Formula  Symmetry  System  Method  Heat of solution of He on C's site [eV]  Heat of solution of He on C's site at saturation [eV]  Change of volume by one atom of He on C's site [Å³]  Binding energy of He on C's site with a vacancy [eV]
Ti4C3  No. 12  dilute limit of He doping  r2SCAN  1.79  1.79  3.3  -0.01